{"compound": "the aqueous cleavage of the Ta-O bond of TaO(OH)2-OTaO(OH)2 (a cluster model of Ta2O5) by HF", "system": "2 further explicit waters, etchant at 1 mol/L, a path on which the metal first binds the new group", "method": "LC-ωPBE-D3(BJ)/SMD//B3LYP-D4", "remark": "this method missed its lab check; the vibrations don't confirm a saddle; includes the metal's uptake of water; the metal may hold too few waters; forms with a further bridge, which can be much lower, were left out", "Gibbs energy of the second transition state relative to the separated reactants (Ta-O breaks, 25 °C) [kJ/mol]": -29.9}
{"compound": "Zn–Se oxidation by Br₂(aq) in ZnSe modeled as the Zn(OH)(H₂O)₂-SeH cluster", "system": "explicit solvation by 3 extra waters, 1 molar etchant, oxidation in more than one elementary step", "method": "r2SCAN-D4/SMD//B3LYP-D4", "remark": "this method missed its lab check; in ωB97M-V/SMD it lies below a neighboring minimum, so is no barrier from that side; includes the metal's uptake of water; the metal may hold too few waters", "Gibbs energy of the second transition state relative to the separated reactants (Zn-Se breaks and Br-Br breaks, 25 °C) [kJ/mol]": -60.0}